Computed values

PBEsol gives the (100) surface of Sn3Ge2Si in I-4m2 (6.5 Å film, hydrogen-capped) a calculated band gap of 1.1 eV.

PBEsol predicts that Ga substituting for Hg in Hg4ZnSeTe4 in I-4 (1 in 12) has a substitution energy of 0.2 eV.

HSE06 predicts that a HfPdNiAl(11-20) slab in P-6m2 (6.2 Å film) has a density of states within about 0.2 eV of the Fermi level of 0.577 states/eV per atom.

HSE06 predicts that Hf3Zr2CN4 in I4/mmm has a density of states within about 0.2 eV of the Fermi level of 0.233 states/eV per atom.

PBEsol gives $\mathrm{Cl_{S}}$ (4-fold site) in trivanadium tetrasulfide in P6$_3$/m (1 in 16) a density of states within about 0.4 eV of the Fermi level of 0.537 states/eV per atom.

MACE-MPA-0 (machine-learned potential) gives Cr substituting for Nb in Ta2NbWC3 in R3m (1 in 4) a substitution energy of 1.4 eV.

HISS predicts that a TiTa$_2$W$_2$Mo$_4$(100) slab in C2/m (19.2 Å film) has a density of states within about 0.2 eV of the Fermi level of 0.491 states/eV per atom.

PET-OMAD-S (machine-learned potential) predicts that Zr$_3$N$_2$ in Immm has an energy of formation of -1.7 eV per atom.

HSE06 predicts that a Mn$_2$FeCo(100) slab in I4/mmm (6.9 Å film) (remark: doubtful) has a work function of 3.8 eV.

r2SCAN gives $\mathrm{P_{S}}$ in ordered Cd$_{0.5}$Zn$_{0.5}$S$_{0.5}$Se$_{0.5}$ in P-4m2 (1 in 8) a lattice constant a of 4.032 Å, a lattice constant c of 11.78 Å, a mean distance from the doped site to its 4 nearest neighbours of 2.415 Å and a change in volume per atom of -0.034 %.

r2SCAN predicts that CaMn$_2$NAs in Cmcm has a lattice constant a of 3.762 Å, a lattice constant b of 11.66 Å and a lattice constant c of 7.258 Å.

PBEsol predicts that La$_2$Pt$_3$Al$_4$Sn in P-4m2 has a density of states within about 0.4 eV of the Fermi level of 0.597 states/eV per atom.